| formula | space group | theory | ΔH_f [eV/atom] |
|---|---|---|---|
| La3Cr4O12 | Pmmm, orthorhombic | DFT (PBE) | -2.5 |